Calculated properties

When the (11-20) surface of Ga2Al3Sb5 in Cm (8.7 Å film) is calculated with DFT-r2SCAN, the surface formation energy is 0.6 J/m2.
When the (11-20) surface of Ni2AsBi in P-6m2 (5.7 Å film) is calculated with DFT-PBE, the electron work function is 4.5 eV.